Simulation summary

RPBE//rev-vdW-DF2 predicts that the reaction Rh(acac)(cod)* → Rh(cyclo[CH2CH2CHCHCH2CHCHCH])(acac)* + H* on Rh(211) precovered with 5.6 Al per nm² (1.78 nm² cell, acac: acetylacetonate, cod: 1,5-cyclooctadiene) (remark: it may split as it lands) has an activation barrier from the adsorbed reactant of 1.80 eV.
r²SCAN+rVV10//rev-vdW-DF2 predicts that the reaction CH3OH* → CH2OH* + H* on Ir(211) precovered with 1.8 CH2CHCH2 per nm² (1.09 nm² cell) (remark: the same calculation in rev-vdW-DF2 missed its lab check on clean surfaces' barriers) has an activation barrier from the adsorbed reactant of 0.45 eV, a reverse activation barrier from the separately adsorbed products of 1.36 eV and an energy of the transition state less that on the clean surface, both relative to the gas of 0.28 eV.
rev-vdW-DF2 gives the reaction Cu(hfac)(cod)* → Cu(cyclo[CH2CH2CHCHCH2CHCHCH])(hfac)* + H* on Al-terminated θ-CuAl2(001) precovered with 15.9 Al per nm² (1.83 nm² cell, cod: 1,5-cyclooctadiene, hfac: hexafluoroacetylacetonate) (remark: this method missed its lab check on clean surfaces' barriers; the surface itself rearranges) an activation barrier from the adsorbed reactant of 1.59 eV.
rev-vdW-DF2 gives the dissociation of adsorbed CH2CHCC into adsorbed CHCHCC and H on the Al/Ru-terminated RuAl(110) surface (remark: this method missed its lab check) an activation barrier from the adsorbed reactant of 0.21 eV.